Computed values

Crystal  Symmetry  System  Method  Remark  Workfunction [eV]
gallium telluride (GaTe)  -  As-for-Te substitution in a sheet, 1-in-18 replacement  DFT-PBEsol  doubtful  5.1
Li5 Sn2(0001) surface  R-3m  film 6.6 angstroms in thickness  DFT-PBE  -  2.8
Ti2CrN3  Immm  (010) surface, 8.3 Å film  HSEsol  doubtful: this k-mesh is coarse for a metal  3.2
Ti2Sn  P63/mmc  (11-20) surface, 4.7 Å film  DFT (LDA)  -  4.5